Calculated properties

| formula | space group | functional | remark | result |
|---|---|---|---|---|
| Zr₂Ru₅B₂P | P4/mbm | r2SCAN meta-GGA | - | mean Bader basin volume V_Bader of Zr 12.0 Å³; mean Bader basin volume V_Bader of Ru 15.3 Å³; mean Bader basin volume V_Bader of B 7.8 Å³; mean Bader basin volume V_Bader of P 13.7 Å³ |
| Ag₃Te₂ | P4mm | r²SCAN+rVV10 | - | average Ag Bader charge 0.15 e; average Te Bader charge -0.22 e |
| CaCuScTe₂S | Cmcm | r²SCAN shifted to the HSE06 gap | - | RI (long-wavelength limit) 3.04; clamped-ion dielectric permittivity ε(∞) 9.26; index of refraction n for 589 nm light 3.42; birefringence Δn at long wavelengths 0.201; birefringence Δn at 589 nm 0.256; direct absorption onset at α = 1 μm⁻¹ 1.48 eV |
| 1T-Nb₂CS₂ | - | r²SCAN+rVV10 | - | plasma energy ħω_p 3.88 eV; RMS Fermi velocity 5.69 ×10⁵ m/s; ρλ 19.7 ×10⁻¹⁶ Ω m²; smallest principal plasma frequency 1.13 eV; largest intraband plasma frequency 4.69 eV; ρ × λ (best axis) 13.6 ×10⁻¹⁶ Ω m² |
| LaMg3Ag2 | P6/mmm | r2SCAN meta-GGA | - | real relative permittivity (n² − k²) at 633 nm -14; optical dielectric constant (imaginary part, 633 nm) 13 |
| Tl3V2Cl7 | Cmmm | r²SCAN+U+rVV10 | - | electron DOS effective mass 1.1 m0; N_c at 300 K 3.1e+19 cm⁻³; CB1–CB2 separation within the CBM spin channel 0.08 eV; hole effective mass 7.5 m0; m_dh* 9.3 m0; effective density of states in the valence band at 300 K 7.1e+20 cm⁻³ |
| ordered Hf₀.₅Zr₀.₅Pt₃ | P6₃/mmc | r2SCAN meta-GGA | - | product of resistivity and electron mean free path along the least favourable axis 84.9 ×10⁻¹⁶ Ω m² |
| Mg₂MoPt₉ | P4/mmm | r2SCAN meta-GGA | - | absolute value of the spin moment μ_S at the Mo site (SOC included) 0.40 Bohr magnetons; net spin moment with SOC 0.43 μB per formula unit |
| ScAu₅Zn₆ | Immm | r2SCAN meta-GGA | - | Sc 3d contribution to N(E_F) in states per eV per Sc atom 0.87; Au 5d contribution to N(E_F) in states per eV per Au atom 0.064; Zn 3d contribution to N(E_F) in states per eV per Zn atom 0.006 |
| RbLuNiS₃ | P2₁/m | r²SCAN+rVV10 shifted to the HSE06 gap | - | RI at 589 nm (vibration direction 30° from a) 2.17; principal refractive index at 589 nm (axis inclined 50° to c) 3.03; refractive index n for 589 nm light polarised nearly perpendicular to (010) 6.04 |
| Sr₂Rh₂Sn₃ | C2/m | r2SCAN meta-GGA | - | ε″ (interband, 0.5 eV) 50; ε″ (interband, 0.75 eV) 28; ε″ (interband, 1 eV) 16; ε″ (interband, 1.25 eV) 15; ε″ (interband, 1.5 eV) 13; ε″ (interband, 2 eV) 14 |
| TaVPt₆ | P4/mmm | r2SCAN meta-GGA | - | shear modulus G 114 GPa; Young's modulus 298 GPa; negative ratio of transverse to axial strain 0.31; density 19 g/cm³; modulus of hydrostatic compression 259 GPa; universal elastic anisotropy index 0.34 |
| TbFe₂Si₂ | I4/mmm | r2SCAN meta-GGA | - | average spin moment per Fe atom including induced moments 2.51 Bohr magnetons |
| Rh₃IrPt₂ | P4/mmm | r2SCAN meta-GGA | - | electronic density of states N(E_F) with SO coupling 1.21 per eV per atom; E_coh with spin-orbit coupling 5.45 eV/atom |
| La₃Pd₄Ga₂ | C2/m | r2SCAN meta-GGA | metallic, and in good metals electrons carry most of the heat | Pugh ratio (K/G) 4.02; longitudinal sound velocity 3.75 km s⁻¹; transverse elastic wave velocity v_t 1.62 km s⁻¹; mean sound speed 1.83 km s⁻¹; Debye temperature (Θ_D) 194 K; minimum lattice thermal conductivity κ_min 0.49 W/m-K |
| SrTcF₆ | R3̄m | r2SCAN meta-GGA | - | magnitude of e²qQ/h at the Tc site 9.84 MHz; frequency of the uppermost Tc NQR line 1.64 MHz; principal component of the electric field gradient at the fluorine site 10.3 ×10²¹ V/m²; EFG asymmetry (F) 0.43 |
| Ba₂ZnHfSe₅ | Cmc2₁ | r²SCAN+rVV10 | - | band gap pressure coefficient -50.2 meV/GPa; computed ∂E_g/∂(ln V) 2.19 eV; computed direct-gap volume deformation potential a_V 1.81 eV; modulus of hydrostatic compression 43.7 GPa |
| NaUTiS₄ | Imma | r2SCAN meta-GGA | - | μ_U 2.03 Bohr magnetons; μ_Ti 0.69 Bohr magnetons |
| Cs₂NiAuO₄ | Fdd2 | r²SCAN+U+rVV10 | - | a-axis hole effective mass 1.2 m0; m_h* (∥ b) 2.8 m0; m_h* (∥ c) 17 m0 |
| ZnSb2 | P43212 | r²SCAN+rVV10 | - | electron effective mass m* 0.48 m0 |
| Li₄ThSe₄ | C2/m | r²SCAN+SOC | - | spin-orbit-induced spin splitting in the valence band 0.00 meV; VB spin-splitting coefficient α 0.00 eV Å; conduction-band spin splitting 0.00 meV; CB spin-splitting coefficient α 0.00 eV Å |
| SrPd₂Ge | Pnma | r2SCAN meta-GGA | - | N(E_F) 0.39 per eV per atom |
| LaMg₆Ga₂ | P4/mmm | r2SCAN meta-GGA | - | σ_abs/V for a small spherical nanoparticle in water at λ = 400–700 nm 11 μm²/μm³; σ_abs/V for a small spherical nanoparticle in water at λ = 700–1350 nm 3.3 μm²/μm³ |
| Pt₅GaAl₂ | Pbam | r2SCAN meta-GGA | - | ε″ (interband, 0.5 eV) 24; ε″ (interband, 0.75 eV) 23; ε″ (interband, 1 eV) 29; ε″ (interband, 1.25 eV) 35; ε″ (interband, 1.5 eV) 37; ε″ (interband, 2 eV) 28 |
| Sr5Ca5Mg2 | C2/m | r2SCAN meta-GGA | - | shear modulus G 7.1 GPa; Young's modulus 18.5 GPa; negative ratio of transverse to axial strain 0.30; density 2.14 g/cm³; modulus of hydrostatic compression 15.6 GPa; universal elastic anisotropy index 4.1 |
| Zr₃Al₅ | Cmcm | r2SCAN meta-GGA | - | computed band-gap energy 0.00 eV |
| Li₃Mn₂NpSe₆ | C2/m | r2SCAN meta-GGA | - | μ_0M 0.56 T; spin polarization of the density of states at the Fermi level 100 % |
| BaMg₂RhIn | P4/mmm | r2SCAN meta-GGA | - | principal component of the electric field gradient at the barium site 0.15 ×10²¹ V/m²; EFG asymmetry (Ba) 0.00; magnitude of e²qQ/h at the Ba site 0.859 MHz; frequency of the uppermost Ba NQR line 0.429 MHz; principal component of the electric field gradient at the magnesium site -3.51 ×10²¹ V/m²; EFG asymmetry (Mg) 0.19 |
| BaCa₂As₂ | P3̄m1 | r²SCAN+rVV10 | - | mean Bader basin volume V_Bader of Ba 29.9 Å³; mean Bader basin volume V_Bader of Ca 16.2 Å³; mean Bader basin volume V_Bader of As 50.0 Å³ |
| CaLa3Ru | Pmmm | r2SCAN meta-GGA | - | ΔE_f -0.17 eV/atom |
| Sr₂AgGe | P2₁/m | r2SCAN meta-GGA | - | ε″ (interband, 3 eV) 9.2; ε″ (interband, 5 eV) 4.7 |
| Ta₆GaSb | Pm3̄ | r2SCAN meta-GGA | - | bulk modulus B 195 GPa |